Computed values

Task: estimate the rev-vdW-DF2 result for CaTiBr₆ (#149).
Answer: mass density 3.79 g/cm^3 and decomposition energy (negative if stable) 29 meV/atom

Task: estimate the r²SCAN result for MgPtAs (#216).
Answer: mass density 8.79 g/cm^3, crystal binding energy relative to isolated atoms 4.09 eV atom⁻¹ and N(EF) 0.424 per eV per atom

Task: estimate the r²SCAN result for HfZr₂ (#8).
Answer: mass density 8.81 g/cm^3, decomposition energy (negative if stable) 11 meV/atom, crystal binding energy relative to isolated atoms 5.93 eV atom⁻¹ and N(EF) 0.70 per eV per atom

Task: estimate the r²SCAN result for NaSrPd₄ (#65).
Answer: mass density 7.31 g/cm^3, crystal binding energy relative to isolated atoms 3.57 eV atom⁻¹ and N(EF) 0.459 per eV per atom